DFT results

Compound, Space group, System, Functional, Remark, Result
amorphous Si3N4 with 4.3 NH2 and 4.3 NH per nm², -, "dicarbonyl(methylcyclopentadienyl)(nitrosyl)molybdenum adsorbed on a full inhibitor layer of acetylacetone (enol) (bound by Hacac + NH2* → C5H7O2* + NH3; 3.4 per nm²), less one molecule per cell,, 1.16 nm² cell", r2SCAN+rVV10, not checked against measurements; one patch of a glass that a learned potential made; the slab has a lower form, molecular adsorption energy (negative if bound) -0.82 eV
the gas-phase ion-pair formation e⁻ + AlF3(SMe2) → AlF3⁻ + Me2S⁺ + e⁻, -, -, PBE0-D3(BJ)//ωB97X-D3(BJ), not checked against measurements, thermochemical threshold energy at 0 K 8.72 eV
Si3Ti5, No. 193, interstitial Cu atom (Cu_i), optB86b-vdW on r2SCAN geometries, not checked against measurements, solution energy (against bulk Cu) 1.19 eV
otherwise H-passivated Si(110) surface, -, "reaction AsH2C(CH3)3(g) → AsHC(CH3)3* + H* (dissociative adsorption) at two bonded surface atoms (bare Si and bare Si), slab model with a 1.25 nm² lateral cell", HSE06-D3(BJ)//r2SCAN+rVV10 with a ωB97M-V cluster correction, not checked against measurements, adsorption energy before reaction (negative if bound) -1.34 eV; reaction energy (from the separated reactants to the product) -2.34 eV
MoI3 adspecies on the Si termination of Mo3Si(110), -, -, r2SCAN+rVV10//rev-vdW-DF2, the same calculation in rev-vdW-DF2 missed its lab check, "adsorption energy (negative if bound) -4.99 eV; formation energy (against Mo(s), HI(g) and H2(g)) -4.57 eV"
*Rh(CH2CHCH2)2 + *O → *Rh(CH2CHCH2)(CH2CHCH) + *OH on Rh(211), -, -, RPBE//rev-vdW-DF2, this method puts whole depositions too far uphill, reaction energy (each species adsorbed separately) -0.24 eV
the gas-phase ligand exchange SiH3N(CH3)2 + Zn(C2H5)2 → SiH3CH2CH3 + Zn(N(CH3)2)(C2H5), -, -, ωB97M-V//ωB97X-D3(BJ), not checked against measurements, "activation enthalpy at 298 K (from separated reactants, singlet path) 64.3 kJ/mol"
amorphous Al2O3 with 7.2 OH per nm², -, "reaction O-H* + WF6 → O-WF5* + HF at a full inhibitor layer of bis(dimethylamino)dimethylsilane (bound by SiMe2(NMe2)2 + H* → SiC4H12N* + C2H7N; 1.8 per nm²), less one molecule per cell,, 1.11 nm² cell, gas at 10 Pa", transition-state theory on HSE06-D3(BJ)//r2SCAN+rVV10, not checked against measurements; one patch of a glass that a learned potential made; other bonds change too; the slab has a lower form; with estimated vibrations, "log10 of the net rate per site in s⁻¹, ignoring competing reactions (250 °C) 2.0; log10 of the net rate per site in s⁻¹, ignoring competing reactions (400 °C) 1.4; log10 of the net rate per site in s⁻¹, ignoring competing reactions (550 °C) 1.1"
ordered Mg0.5Zn0.5Ag, No. 225, -, PBEsol + Boltzmann transport with electron-phonon scattering, the same calculation in r2SCAN missed its lab check, "phonon-limited resistivity at 295 K 4.70 μΩ cm; electron mean free path at 295 K, as ρλ over the phonon-limited resistivity 18.5 nm"
amorphous InGaZnO4 of low density (4.75 g/cm³), -, "O atom (bonded to 1 In and 2 Ga at 1.83 to 2.12 Å), defect-free, quenched sample 1", HSE06 on r2SCAN geometries, such values missed their lab check; a learned potential made the glass, quadrupole coupling C_Q of ¹⁷O 6.42 MHz
gaseous SiCpMe⁺, -, "doublet, cation of: (cyclopentadienyl)(methyl)silicon", ωB97X-D3(BJ), -, shortest Si-C distance (center to ligand) 1.893 Å; longest Si-C distance (center to ligand) 2.325 Å; C-Si-Cp angle 139 degrees
gaseous [BMeCl2]2, -, -, PBE0-D3(BJ), -, B-C distance (centre to ligand) 1.548 Å; B-Cl distance (centre to ligand) 1.749 Å; intrinsic atomic orbital charge on the central B 0.24 e; Bader charge on the central B 2.04 e; distance between the two central atoms 3.753 Å
cluster of 5 copper atoms on an octahedrally coordinated (1T) PtSe2 monolayer, -, "lowest-energy structure found, unreacted with the surface", rev-vdW-DF2, the same calculation in r2SCAN+rVV10 missed its lab check; the flat form isn't level, binding energy per atom against isolated adatoms (positive if bound) 0.52 eV; energy to detach one atom as an isolated adatom 0.90 eV; energy per atom relative to the bulk metal 1.26 eV; binding energy per atom against free atoms (positive if bound) 2.34 eV
reaction WSF(g) + e⁻ → WS(g) + F⁻(g), -, -, B2GP-PLYP-D3(BJ)//ωB97X-D3(BJ), not checked against measurements; a ground state's spin is unsure; spin-contaminated, thermochemical threshold energy at 0 K 2.60 eV
an intermediate of the gas-phase ligand exchange MoH2Cp2 + Al(CH3)3 → MoH2(CH3)Cp + Al(CH3)2Cp, -, "singlet, with both the old and the new bonds", ωB97M-V//ωB97X-D3(BJ), not checked against measurements, enthalpy at 298 K relative to the separated reactants 169.5 kJ/mol
the gas-phase ion-pair formation e⁻ + SeOF → SeO⁺ + F⁻ + e⁻, -, -, PBE0-D3(BJ)//ωB97X-D3(BJ), not checked against measurements, thermochemical threshold energy at 0 K 10.28 eV
reaction SiH3I* → SiH3* + I* on Si-terminated ZrSi2(021) (axes c < a < b), -, -, rev-vdW-DF2, -, Si-I distance in the transition state (breaking bond) 2.61 Å; magnitude of the transition state's imaginary frequency (rigid slab) 21 cm-1; net Bader charge on the adsorbate in the transition state -0.21 e; zero-point correction to the forward barrier -0.02 eV
post-reaction complex of the gas-phase protolysis GaF3 + HCl → GaClF2 + HF, -, singlet spin state, ωB97X-D3(BJ), -, H-F distance (bond that the reaction forms) 0.95 Å; H-F Mayer bond order (bond that the reaction forms) 0.88
the gas-phase protolysis Zn(CH3)2 + N2H4 → Zn(NH2NH)(CH3) + CH4, -, -, r2SCAN-D4//ωB97X-D3(BJ), the same calculation in ωB97M-V missed its lab check on activation energies, "activation enthalpy at 298 K (from separated reactants, singlet path) 84.6 kJ/mol"
an extra Mo atom in amorphous La2O3, -, "charge +6, Fermi level at mid-gap, mean over cells' lowest sites", DD-PBE0 on r2SCAN geometries, not checked against measurements; a learned potential made the glass; the glass settled further in some cells; this method may prefer other sites, solution energy (against a free Mo atom) -5.75 eV
zinc-blende InP, No. 216, -, HSE06, -, distance from In to P (the 4 nearest P) 2.56 Å; stretching force constant between In and P (the 4 nearest P) 5.8 eV/Å²
CaPdSn2, No. 63, "r2SCAN-relaxed structure, a < c < b", HSE06, -, mean Fermi velocity 9.34 ×10⁵ m/s
sublimation of ZrF4, -, "framework structure, space group P42/m, 8 formula units per primitive cell", PBE0-D4//rev-vdW-DF2, the same calculation in rev-vdW-DF2 missed its lab check on differences between like compounds, static sublimation energy (no vibrations) 207.0 kJ/mol; sublimation enthalpy at 298 K 202.6 kJ/mol; D4 dispersion part of the static sublimation energy 38.7 kJ/mol
amorphous 1:2:1 indium-gallium-zinc oxide, -, "O atom (bonded to 2 In and 1 Ga at 1.90 to 2.25 Å), quenched sample no. 3, free of defects", LAK on r2SCAN geometries, such values missed their lab check; a learned potential made the glass, quadrupole coupling C_Q of ¹⁷O 4.51 MHz
amorphous HfO2 with 6.7×10¹⁴ OH/cm², -, "reaction Ru(PhEt)(Et-chd) → Ru(PhEt)* + Et-chd (Ru(PhEt)(Et-chd) = (1-ethyl-1,4-cyclohexadiene)(ethylbenzene)ruthenium), 1.19 nm² of surface per supercell", r2SCAN+rVV10, this method missed its lab check on barriers; a higher saddle may lie on the way; a lower path may exist; a structure isn't fully relaxed; one patch of a glass that a learned potential made; the saddle may be that of another motion, transition-state energy (relative to the separated reactants) 1.16 eV
"amorphous SiO2 with 4.1 OH per nm², carrying the product of O-H* + MoCp2H2 → O-MoH(C5H5)2* + H2", -, "H2 adsorbed, cell footprint 1.45 nm², gas pressure set to 10 Pa", transition-state theory on rev-vdW-DF2//r2SCAN+rVV10, not checked against measurements; one patch of a glass that a learned potential made; the precursor's own reaction is doubtful; the slab has a lower form, "log10 of the equilibrium fractional coverage by the intact molecule, ignoring reactions (250 °C) -7.4"
the reaction Al(C2H5)2(Cp)* → Al(C2H5)(Cp)* + C2H5* on Al/Rh-terminated RhAl(110), -, -, rev-vdW-DF2, this method missed its lab check, activation barrier from the adsorbed reactant 0.24 eV; energy of the transition state relative to the gas-phase reactant -2.35 eV
"SiH3Cl* -> SiH2Cl* + H* on PtSi(011) with Si termination, in the b < a < c setting", -, -, harmonic transition-state theory on r2SCAN+rVV10//rev-vdW-DF2, the same calculation in rev-vdW-DF2 missed its lab check on barriers, "log10 of the forward rate constant in s⁻¹ (200 °C) 9.1; log10 of the forward rate constant in s⁻¹ (300 °C) 9.5; log10 of the forward rate constant in s⁻¹ (400 °C) 9.8; log10 of the backward rate constant in s⁻¹ (300 °C, per site at unit coverages) -3.4; log10 of the reaction probability per collision from the gas (300 °C) -2.7"
interstitial H near the interface of amorphous Al2O3 on amorphous In3GaZn2O8, -, "3.2 Å into the amorphous Al2O3 from interface 1, bonded to 1 O at charge +1, bonded to 2 Al + 1 Zn at charge -1", HSE06, one site in one model; shallow levels aren't counted, stable charge across the gap of amorphous In3GaZn2O8 1 e
"h-BN-like Al0.67Sc0.33N with 8.33% Y substitution on the cation sublattice, layers constrained to be planar", -, "pinned to the wurtzite polymorph's (0001) surface mesh, biaxial in-plane strain of -1%, cation disorder from a single Al28Sc16Y4N48 SQS", r2SCAN+rVV10, not checked against measurements, lattice constant a 3.293 Å; lattice constant c 4.621 Å
surface reaction HF(ads) → F(ads) + H(ads) on Si-terminated C49-phase TiSi2(021) (a < c < b setting), -, -, rev-vdW-DF2, not checked against measurements, reaction energy (each species adsorbed separately) -1.50 eV
zinc-blende Si0.5Ge0.5, No. 216, "germanium–silicon divacancy (Va_Ge–Va_Si), an ordered alloy, charge +1, spin 1/2, about Cs symmetry, nucleus: Ge with 4 Si at 2.38 to 2.44 Å, 5.97 Å from the atom with the most spin, mean of 2 alike", PBEsol on HSE06 geometries, -, net spin on the atom (in its Voronoi cell) 0.021 electrons